crystal & symmetry & system & functional & result \\
\hline
SrB$_4$S$_7$ & Pmn2$_1$ & - & G0W0 with the Bethe-Salpeter equation (from r2SCAN) & calculated E$_g$^opt (G0W0+BSE) 4.14 eV; energy of the lowest-lying direct excitonic state at the G₀W₀+BSE level 4.14 eV; calculated excitonic binding energy entering the optical bandgap 0.23 eV \\
O3-NaScO2 & R-3m & - & diffusion Monte Carlo on cohesion (with LDA's fixed nodes) & E$_{coh}$ (DMC) 5.80 eV per atom \\
Zr$_2$Zn intermetallic & I4/mmm & (116) surface & r²SCAN & work function 3.5 eV \\
CsAsO$_3$ & Pbcm & - & HSE & calculated minimum direct band gap 5.46 eV; mass per unit volume 3.59 g/cm³; E$_{hull}$ (compound itself excluded from the hull) 11 meV/atom \\
cobalt platinum oxide CoPt$_3$O$_6$ & Cmmm & - & HSE & calculated band gap 1.3 eV \\
Ir$_2$HfIn intermetallic & I4/mmm & (100) surface & r²SCAN & specific surface energy 2.2 J m-2 \\
CuVAs$_2$S$_6$ & P1 & - & r2SCAN+rVV10 & net magnetic moment μ 0.0 μB per atom \\
KCu$_2$AsS$_3$ & P$\bar{1}$ & - & HSE & V/N 21 Å3/atom \\